Computed values

According to r2SCAN, hexagonal HgWS2 (P-6m2) has an enthalpy of formation of -0.65 eV per atom.
At the r2SCAN level, the (111) surface of L12 CoNi3 (Pm-3m) (remark: on (111), with the saddle 0.44 eV below the gas) shows a dissociative adsorption barrier of gas-phase H2S (r2SCAN) of 0.00 eV.
At the r2SCAN+rVV10 level, Sc3Zr4Ge6Te (Pmmn) shows a net magnetic moment μ of 0.00 μB per atom.
At the r2SCAN level, triclinic CuZn10Ga3Al4TaV5N24 (P1) shows a D_calc of 5.49 g/cm³, a formation energy ΔE_cp relative to the most competing phases of 35 meV/atom and an atomisation energy per atom of 4.68 eV per atom.
According to HSE06, monoclinic NdTaO4 (neodymium tantalate) (P21/c) (remark: 4f levels left out) has a calculated min. direct gap of 5.33 eV.
According to PBEsol, orthorhombic CsBaAu3 (Cmcm) has a shear modulus of 12 GPa and a modulus of elasticity in tension of 30 GPa.
According to r2SCAN, MgSbTe3 (R3m) has a calculated band gap E_g of 0.00 eV.
At the r2SCAN level, orthorhombic AgAu2Sc6Ga3O15 (Cmc21) shows a net magnetic moment μ of 0.00 μB per atom.
According to HSE06, orthorhombic GaAl4As5 (Cmc21) has a calculated band gap E_g of 2.06 eV.
At the r2SCAN level, triclinic nickel metavanadate shows a net magnetic moment μ of 0.00 μB per atom.
According to r2SCAN, tetragonal CaRhSi (P4/nmm) has a net magnetic moment μ of 0.00 μB per atom.
According to r2SCAN, Pt3Zn7 (Imm2) has a calculated band gap E_g of 0.00 eV.
According to r2SCAN, the (130) surface of Fe3Al2Si4 (Cmcm) (no spin) has a work function Φ of 4.68 eV.
According to r2SCAN+rVV10, AlPoI (Pnma) has a shear modulus of 9 GPa and a modulus of elasticity in tension of 23 GPa.
At the r2SCANh level, triclinic Lu7GeNb7WO32 (P1) shows a calculated band gap E_g of 2.89 eV.
According to r2SCAN, Ba2BiAlO6 (P-3m1) has a net magnetic moment μ of 0.00 μB per atom.
According to r2SCAN, tetragonal PdPtGe (I-4m2) has an enthalpy of formation of -0.46 eV per atom.
At the r2SCAN level, a (111)-oriented C15 HfCr2 surface shows a surface energy γ of 2.27 J/m2.
According to r2SCAN, monoclinic CuMn2CrO6 (C2/m) has an average volume per atom of 12.1 Å³/atom.
At the r2SCAN+rVV10 level, orthorhombic IrSiTe (Pbca) shows a D_calc of 10.13 g/cm³ and an atomisation energy per atom of 5.53 eV per atom.
According to r2SCAN, WReO6 (Fm-3m) has a net magnetic moment μ of 0.00 μB per atom.
According to r2SCAN, a (3-2-12)-oriented rhombohedral Ba3In(BO3)3 surface (R-3) has a surface energy γ of 0.86 J/m2.
At the r2SCAN level, a (112)-oriented double perovskite strontium zinc tungstate surface (P21/c) shows a surface energy γ of 1.09 J/m2.
According to r2SCAN, Zr2Ge2SbTe (P4mm) has an enthalpy of formation of -0.75 eV per atom.
According to r2SCAN, trirutile magnesium tantalate has a D_calc of 7.81 g/cm³, a formation energy ΔE_cp relative to the most competing phases of 6 meV/atom and an atomisation energy per atom of 6.99 eV per atom.
According to r2SCAN+rVV10, rhombohedral Cs2Sn2WN4 (R-3) has a K_0 of 33 GPa.
At the r2SCAN level, the (331) surface of Ta3Co2Si (Fd-3m) shows a surface energy γ of 2.91 J/m2.
At the HSE06 level, orthorhombic K2As3 (Fddd) shows a calculated band gap E_g of 1.19 eV.
According to PBEsol, tetragonal LuAuAl2 (P4/mmm) has an enthalpy of formation of -0.54 eV per atom.
At the r2SCAN level, rhombohedral Y3InAs2Te2 (R-3m) shows an average volume per atom of 28.5 Å³/atom.
According to r2SCAN, interstitial N in YTiGe (I4/mmm) has a binding energy of an extra nitrogen atom to the host lattice of 3.69 eV, a ΔV on adding one N atom of 1.6 Å^3 and a net cell magnetic moment change ΔM for one added N atom of -1.16 μ_B.
At the r2SCAN+rVV10 level, the (111) surface of Mg8MoCd7AlSn15As32 (P-4) (remark: may be polar) shows a surface energy γ of 0.74 J/m2.